{"compound": "B2 Ga2 In1 Sb5", "space_group": "R3m", "method": "MACE-MPA-0 (machine-learned potential)", "elastic constant C44 [GPa]": 22.05, "Poisson's ratio (Hill average)": 0.318, "Vickers hardness (empirical estimate) [GPa]": 3.384, "longitudinal speed of sound in a polycrystal [km/s]": 3.864, "transverse speed of sound in a polycrystal [km/s]": 1.997, "elastic Debye temperature [K]": 224.3}
{"compound": "CdZn4O5", "space_group": "I-4", "method": "MACE-MPA-0 (machine-learned potential)", "elastic constant C44 [GPa]": 54.98, "Poisson's ratio (Hill average)": 0.367, "longitudinal speed of sound in a polycrystal [km/s]": 5.360, "transverse speed of sound in a polycrystal [km/s]": 2.459, "elastic Debye temperature [K]": 349.0}